Within r2SCAN, Al occupying W sites at the coincidence-lattice interface of tetragonal WSi2(110) against Ta-terminated TaN(0001) (WC structure) (Γ = 1/0.71 atoms/nm², 4:9 interface supercell, twisted by 0.2°, TaN lattice strained 3.1% and 2.3%) (remark: not checked against measurements; an idealized interface, with no sites tried inside the TaN; the host has moments that may be an artifact; the conductor would break within itself first) is found to have an E_FS^seg, bulk WSi2 substitutional site to WSi2 fracture surface (negative if bound) of -3.36 eV.